Relaxed structures from a DFT study of these cases:
- H2 adsorbed on Si(100)-(2×1), with one H on each dimer atom, carrying the product of Si-H* + Mo(NMe2)4 → Si-Mo(NMe2)3* + HNMe2
- the reaction Mo(NMe2)3* + H2 → MoH(NMe2)2* + HNMe2 on Si(100)-(2×1), with one H on each dimer atom, carrying the product of Si-H* + Mo(NMe2)4 → Si-Mo(NMe2)3* + HNMe2

They can include metastable forms and reference structures, such as a clean host or a free molecule. Learned potentials proposed many of the starting structures, and made any amorphous part.

A slab (C6H43MoN3Si56), relaxed in r2SCAN+rVV10 with the first 32 atoms held:
109
Lattice="10.8715 0 0 0 10.8715 0 0 0 30" pbc="T T F"
H 0.806 0.806 6.005
H 6.239 0.804 6
H 1.912 1.912 6.005
H 7.35 1.914 6
H 3.524 3.524 6.005
H 8.957 3.522 6
H 4.63 4.63 6.005
H 10.068 4.632 6
H 0.804 6.239 6
H 6.242 6.242 6.005
H 7.348 7.348 6.005
H 1.914 7.35 6
H 3.522 8.957 6
H 8.959 8.959 6.005
H 4.632 10.068 6
H 10.066 10.066 6.005
Si 0 0 6.928
Si 5.436 0 6.928
Si 2.718 2.718 6.928
Si 8.154 2.718 6.928
Si 0 5.436 6.928
Si 5.436 5.436 6.928
Si 2.718 8.154 6.928
Si 8.154 8.154 6.928
Si 4.077 1.359 8.287
Si 9.513 1.359 8.287
Si 1.359 4.077 8.287
Si 6.795 4.077 8.287
Si 4.077 6.795 8.287
Si 9.513 6.795 8.287
Si 1.359 9.513 8.287
Si 6.795 9.513 8.287
Si 8.131 0.024 9.645
Si 5.46 2.695 9.642
Si 10.846 2.745 9.644
Si 8.179 5.411 9.644
Si 2.693 5.458 9.645
Si 0.022 8.13 9.642
Si 5.416 8.175 9.642
Si 2.74 10.849 9.641
Si 1.358 1.362 10.915
Si 4.081 4.078 10.916
Si 6.798 6.793 10.917
Si 9.511 9.508 10.918
Si 6.802 1.368 11.084
Si 9.511 4.078 11.091
Si 1.348 6.788 11.085
Si 4.077 9.513 11.076
Si 10.869 0.002 12.227
Si 2.72 2.718 12.229
Si 5.447 5.429 12.232
Si 8.162 8.141 12.238
Si 5.441 0.003 12.469
Si 8.146 2.734 12.5
Si 10.855 5.442 12.503
Si 2.714 8.149 12.468
Si 9.589 1.285 13.726
Si 4.011 1.433 13.713
Si 1.436 4 13.725
Si 4.156 6.723 13.7
Si 6.869 9.434 13.703
Si 1.282 9.581 13.708
Si 6.74 4.195 13.754
Si 9.4 6.851 13.765
Si 2.231 0.485 14.922
Si 0.535 2.184 14.929
Si 4.94 3.227 14.922
Si 3.243 4.927 14.917
Si 5.947 7.642 14.912
Si 10.36 8.664 14.927
Si 8.656 10.357 14.925
Si 7.657 5.936 15.109
H 8.188 2.925 16.138
H 2.6 0.11 16.323
H 0.195 2.53 16.341
H 5.265 2.865 16.336
H 2.896 5.299 16.324
H 5.481 8.102 16.257
H 10.738 8.353 16.34
H 8.279 10.701 16.331
H 10.312 4.854 16.369
H 0.625 6.148 16.506
C 0.006 5.46 17.095
C 8.111 2.645 17.189
H 7.251 1.97 17.299
H 9.01 2.077 17.465
Mo 8.154 5.687 17.549
H 0.66 4.783 17.658
H 3.028 3.052 17.935
N 7.95 3.824 18.014
N 9.96 6.177 17.955
H 4.59 6.482 17.987
H 5.33 4.885 18.208
N 6.655 6.494 18.407
H 5.984 8.492 18.414
H 2.778 2.886 18.616
C 5.333 5.915 18.563
H 7.729 8.281 18.624
H 0.364 7.641 18.745
C 6.752 7.861 18.878
C 10.566 6.838 19.082
C 7.895 3.461 19.424
H 7.045 2.792 19.618
H 5.029 5.931 19.618
H 8.806 2.938 19.746
H 0.289 6.138 19.685
H 9.795 7.28 19.715
H 7.771 4.352 20.045
H 6.625 7.912 19.968

A slab (C6H43MoN3Si56), relaxed in r2SCAN+rVV10 with the first 32 atoms held:
109
Lattice="10.8715 0 0 0 10.8715 0 0 0 30" pbc="T T F"
H 0.806 0.806 6.005
H 6.239 0.804 6
H 1.912 1.912 6.005
H 7.35 1.914 6
H 3.524 3.524 6.005
H 8.957 3.522 6
H 4.63 4.63 6.005
H 10.068 4.632 6
H 0.804 6.239 6
H 6.242 6.242 6.005
H 7.348 7.348 6.005
H 1.914 7.35 6
H 3.522 8.957 6
H 8.959 8.959 6.005
H 4.632 10.068 6
H 10.066 10.066 6.005
Si 0 0 6.928
Si 5.436 0 6.928
Si 2.718 2.718 6.928
Si 8.154 2.718 6.928
Si 0 5.436 6.928
Si 5.436 5.436 6.928
Si 2.718 8.154 6.928
Si 8.154 8.154 6.928
Si 4.077 1.359 8.287
Si 9.513 1.359 8.287
Si 1.359 4.077 8.287
Si 6.795 4.077 8.287
Si 4.077 6.795 8.287
Si 9.513 6.795 8.287
Si 1.359 9.513 8.287
Si 6.795 9.513 8.287
Si 8.132 0.025 9.645
Si 5.46 2.696 9.642
Si 10.845 2.744 9.645
Si 8.178 5.41 9.644
Si 2.694 5.458 9.645
Si 0.023 8.129 9.642
Si 5.415 8.174 9.643
Si 2.74 10.849 9.642
Si 1.356 1.36 10.915
Si 4.081 4.078 10.917
Si 6.797 6.791 10.918
Si 9.512 9.508 10.916
Si 6.802 1.37 11.084
Si 9.512 4.078 11.092
Si 1.349 6.787 11.085
Si 4.077 9.512 11.076
Si 2.716 2.72 12.228
Si 5.447 5.428 12.237
Si 8.163 8.141 12.232
Si 10.87 10.869 12.229
Si 5.441 0.004 12.466
Si 8.148 2.735 12.503
Si 10.855 5.444 12.502
Si 2.715 8.148 12.468
Si 9.588 1.282 13.726
Si 4.01 1.436 13.707
Si 1.433 4 13.726
Si 4.154 6.72 13.703
Si 6.869 9.435 13.697
Si 1.284 9.577 13.712
Si 6.737 4.191 13.765
Si 9.394 6.85 13.759
Si 2.234 0.485 14.919
Si 0.536 2.18 14.926
Si 4.927 3.228 14.927
Si 3.233 4.932 14.927
Si 5.947 7.646 14.907
Si 10.362 8.652 14.925
Si 8.662 10.346 14.92
Si 7.648 5.932 15.113
H 10.584 5.382 16.111
H 5.488 8.125 16.247
H 2.607 0.117 16.321
H 0.194 2.516 16.34
H 5.241 2.851 16.34
H 2.884 5.309 16.332
H 10.725 8.335 16.341
H 8.29 10.687 16.327
H 8.761 3.331 16.38
H 7.492 2.113 16.455
C 8.154 2.728 17.076
C 0.012 5.47 17.157
H 0.701 6.321 17.242
H 0.571 4.567 17.437
H 8.839 2.072 17.629
Mo 7.856 5.42 17.557
N 7.405 3.601 17.954
N 9.721 5.661 18.002
H 6.993 8.957 18.043
H 4.994 7.502 18.262
N 7.006 6.885 18.432
H 8.589 8.252 18.365
H 5.234 5.762 18.492
C 7.536 8.22 18.647
H 5.978 2.253 18.682
C 5.603 6.752 18.781
C 6.742 2.949 19.052
C 10.123 5.74 19.401
H 10.822 6.574 19.554
H 7.45 2.374 19.665
H 6.252 3.689 19.687
H 10.629 4.822 19.731
H 7.437 8.506 19.702
H 5.452 6.873 19.862
H 9.255 5.904 20.04
H 7.19 5.795 21.124
H 7.079 5.674 21.849

A slab (C6H41MoN3Si56), relaxed in r2SCAN+rVV10 with the first 32 atoms held:
107
Lattice="10.8715 0 0 0 10.8715 0 0 0 30" pbc="T T F"
H 0.806 0.806 6.005
H 6.239 0.804 6
H 1.912 1.912 6.005
H 7.35 1.914 6
H 3.524 3.524 6.005
H 8.957 3.522 6
H 4.63 4.63 6.005
H 10.068 4.632 6
H 0.804 6.239 6
H 6.242 6.242 6.005
H 7.348 7.348 6.005
H 1.914 7.35 6
H 3.522 8.957 6
H 8.959 8.959 6.005
H 4.632 10.068 6
H 10.066 10.066 6.005
Si 0 0 6.928
Si 5.436 0 6.928
Si 2.718 2.718 6.928
Si 8.154 2.718 6.928
Si 0 5.436 6.928
Si 5.436 5.436 6.928
Si 2.718 8.154 6.928
Si 8.154 8.154 6.928
Si 4.077 1.359 8.287
Si 9.513 1.359 8.287
Si 1.359 4.077 8.287
Si 6.795 4.077 8.287
Si 4.077 6.795 8.287
Si 9.513 6.795 8.287
Si 1.359 9.513 8.287
Si 6.795 9.513 8.287
Si 8.131 0.024 9.645
Si 5.46 2.695 9.642
Si 10.845 2.745 9.644
Si 8.179 5.411 9.644
Si 2.693 5.458 9.645
Si 0.022 8.13 9.642
Si 5.416 8.174 9.643
Si 2.74 10.849 9.641
Si 1.358 1.362 10.914
Si 4.082 4.079 10.917
Si 6.798 6.792 10.918
Si 9.511 9.509 10.917
Si 6.802 1.369 11.084
Si 9.511 4.078 11.091
Si 1.348 6.788 11.085
Si 4.077 9.512 11.076
Si 10.869 0.002 12.227
Si 2.72 2.719 12.229
Si 5.448 5.429 12.234
Si 8.162 8.142 12.237
Si 5.442 0.003 12.468
Si 8.146 2.734 12.5
Si 10.855 5.442 12.503
Si 2.714 8.149 12.468
Si 9.589 1.286 13.725
Si 4.012 1.434 13.712
Si 1.436 4.001 13.725
Si 4.155 6.722 13.702
Si 6.869 9.435 13.702
Si 1.282 9.581 13.707
Si 6.74 4.194 13.757
Si 9.4 6.852 13.764
Si 2.232 0.485 14.919
Si 0.536 2.183 14.927
Si 4.939 3.226 14.924
Si 3.243 4.926 14.92
Si 5.946 7.643 14.911
Si 10.361 8.664 14.927
Si 8.657 10.358 14.925
Si 7.658 5.939 15.109
H 8.187 2.949 16.146
H 2.601 0.112 16.321
H 0.198 2.528 16.34
H 5.259 2.861 16.339
H 2.896 5.294 16.327
H 5.48 8.105 16.255
H 10.739 8.352 16.339
H 8.279 10.705 16.331
H 10.269 4.838 16.377
H 0.605 6.116 16.465
C 10.859 5.45 17.08
C 8.12 2.671 17.199
H 7.268 1.986 17.315
H 9.027 2.115 17.471
H 0.642 4.771 17.641
Mo 8.161 5.711 17.55
N 9.971 6.193 17.947
N 7.949 3.851 18.021
H 4.604 6.523 17.982
H 5.335 4.926 18.225
N 6.668 6.53 18.408
H 6.005 8.532 18.397
C 5.342 5.96 18.567
H 7.75 8.315 18.606
H 0.413 7.643 18.698
C 6.771 7.902 18.865
C 10.606 6.858 19.055
C 7.89 3.491 19.432
H 7.044 2.816 19.624
H 5.035 5.993 19.621
H 0.324 6.155 19.66
H 9.853 7.323 19.694
H 8.804 2.975 19.759
H 7.758 4.382 20.049
H 6.646 7.962 19.955

A slab (C6H41MoN3Si56), relaxed in r2SCAN+rVV10 with the first 32 atoms held:
107
Lattice="10.8715 0 0 0 10.8715 0 0 0 30" pbc="T T F"
H 0.806 0.806 6.005
H 6.239 0.804 6
H 1.912 1.912 6.005
H 7.35 1.914 6
H 3.524 3.524 6.005
H 8.957 3.522 6
H 4.63 4.63 6.005
H 10.068 4.632 6
H 0.804 6.239 6
H 6.242 6.242 6.005
H 7.348 7.348 6.005
H 1.914 7.35 6
H 3.522 8.957 6
H 8.959 8.959 6.005
H 4.632 10.068 6
H 10.066 10.066 6.005
Si 0 0 6.928
Si 5.436 0 6.928
Si 2.718 2.718 6.928
Si 8.154 2.718 6.928
Si 0 5.436 6.928
Si 5.436 5.436 6.928
Si 2.718 8.154 6.928
Si 8.154 8.154 6.928
Si 4.077 1.359 8.287
Si 9.513 1.359 8.287
Si 1.359 4.077 8.287
Si 6.795 4.077 8.287
Si 4.077 6.795 8.287
Si 9.513 6.795 8.287
Si 1.359 9.513 8.287
Si 6.795 9.513 8.287
Si 8.132 0.025 9.645
Si 5.46 2.695 9.642
Si 10.845 2.744 9.644
Si 8.178 5.411 9.644
Si 2.694 5.458 9.645
Si 0.023 8.129 9.642
Si 5.415 8.174 9.643
Si 2.74 10.849 9.641
Si 1.356 1.36 10.914
Si 4.081 4.078 10.917
Si 6.797 6.791 10.918
Si 9.511 9.508 10.917
Si 6.801 1.37 11.085
Si 9.512 4.078 11.091
Si 1.349 6.787 11.084
Si 4.077 9.512 11.076
Si 2.716 2.72 12.227
Si 5.448 5.428 12.238
Si 8.161 8.142 12.234
Si -0.001 10.869 12.228
Si 5.441 0.003 12.468
Si 8.148 2.734 12.503
Si 10.855 5.443 12.5
Si 2.715 8.148 12.468
Si 9.589 1.281 13.724
Si 4.009 1.436 13.707
Si 1.433 4 13.725
Si 4.155 6.72 13.703
Si 6.867 9.434 13.703
Si 1.284 9.577 13.712
Si 6.738 4.19 13.765
Si 9.395 6.85 13.757
Si 2.233 0.485 14.919
Si 0.535 2.181 14.927
Si 4.926 3.229 14.926
Si 3.232 4.933 14.925
Si 5.946 7.642 14.911
Si 10.364 8.651 14.924
Si 8.664 10.347 14.92
Si 7.653 5.931 15.109
H 10.65 5.397 16.147
H 2.607 0.116 16.32
H 0.19 2.519 16.34
H 5.238 2.85 16.339
H 2.885 5.31 16.331
H 5.484 8.107 16.256
H 10.729 8.329 16.339
H 8.296 10.695 16.327
H 7.481 2.126 16.45
H 8.756 3.337 16.376
C 8.144 2.739 17.072
C 0.055 5.468 17.2
H 0.737 6.321 17.315
H 0.613 4.562 17.475
H 8.823 2.082 17.63
Mo 7.883 5.43 17.551
N 7.396 3.62 17.944
N 9.745 5.638 18.021
H 7.082 8.989 17.971
H 8.679 8.252 18.197
N 7.071 6.927 18.408
H 5.072 7.595 18.406
H 5.286 5.853 18.642
C 7.649 8.251 18.553
H 5.949 2.3 18.689
C 5.704 6.836 18.881
C 6.734 2.978 19.05
C 10.103 5.7 19.432
H 7.439 2.386 19.65
H 10.777 6.547 19.624
H 7.633 8.564 19.605
H 6.269 3.727 19.693
H 10.62 4.787 19.76
H 9.211 5.832 20.048
H 5.655 6.979 19.968

A slab (C4H36MoN2Si56), relaxed in r2SCAN+rVV10 with the first 32 atoms held:
99
Lattice="10.8715 0 0 0 10.8715 0 0 0 30" pbc="T T F"
H 0.806 0.806 6.005
H 6.239 0.804 6
H 1.912 1.912 6.005
H 7.35 1.914 6
H 3.524 3.524 6.005
H 8.957 3.522 6
H 4.63 4.63 6.005
H 10.068 4.632 6
H 0.804 6.239 6
H 6.242 6.242 6.005
H 7.348 7.348 6.005
H 1.914 7.35 6
H 3.522 8.957 6
H 8.959 8.959 6.005
H 4.632 10.068 6
H 10.066 10.066 6.005
Si 0 0 6.928
Si 5.436 0 6.928
Si 2.718 2.718 6.928
Si 8.154 2.718 6.928
Si 0 5.436 6.928
Si 5.436 5.436 6.928
Si 2.718 8.154 6.928
Si 8.154 8.154 6.928
Si 4.077 1.359 8.287
Si 9.513 1.359 8.287
Si 1.359 4.077 8.287
Si 6.795 4.077 8.287
Si 4.077 6.795 8.287
Si 9.513 6.795 8.287
Si 1.359 9.513 8.287
Si 6.795 9.513 8.287
Si 8.132 0.013 9.639
Si 5.456 2.702 9.642
Si 10.859 2.738 9.648
Si 8.175 5.411 9.642
Si 2.694 5.455 9.648
Si 0.023 8.129 9.642
Si 5.411 8.185 9.64
Si 2.738 10.852 9.645
Si 1.378 1.368 10.939
Si 4.087 4.087 10.931
Si 6.795 6.804 10.907
Si 9.519 9.51 10.922
Si 6.794 1.355 11.061
Si 9.51 4.069 11.077
Si 1.345 6.787 11.086
Si 4.072 9.518 11.083
Si 10.869 0.009 12.238
Si 5.429 5.477 12.237
Si 8.155 8.145 12.233
Si 2.747 2.725 12.269
Si 5.429 0.024 12.472
Si 8.159 2.691 12.458
Si 10.858 5.418 12.492
Si 2.706 8.154 12.474
Si 6.711 4.128 13.633
Si 9.583 1.285 13.742
Si 1.436 4.006 13.735
Si 4.123 6.728 13.73
Si 9.436 6.862 13.747
Si 6.864 9.46 13.68
Si 1.278 9.585 13.717
Si 4.023 1.434 13.784
Si 2.206 0.49 14.949
Si 0.516 2.204 14.944
Si 3.223 4.925 14.95
Si 5.893 7.719 14.903
Si 10.365 8.662 14.941
Si 8.652 10.345 14.923
Si 4.993 3.235 14.962
Si 7.61 6.041 14.996
H 5.991 2.612 16.177
H 0.163 2.56 16.348
H 2.817 5.327 16.327
H 5.539 8.114 16.298
H 10.739 8.302 16.342
H 8.257 10.649 16.325
H 2.552 0.103 16.351
Mo 6.744 4.319 16.36
H 7.594 5.938 16.72
N 8.189 3.393 17.31
H 7.303 1.496 17.459
H 9.448 5.083 17.48
H 4.201 3.198 17.646
N 5.453 4.901 17.733
H 9.047 1.533 17.791
C 8.101 2.076 17.915
H 10.158 3.559 18.036
C 9.235 4.15 17.996
H 6.373 6.728 18.223
C 4.433 4.032 18.306
H 3.508 4.591 18.494
C 5.607 6.058 18.603
H 4.659 6.611 18.67
H 7.911 2.153 18.996
H 8.948 4.375 19.032
H 4.766 3.622 19.269
H 5.877 5.755 19.624
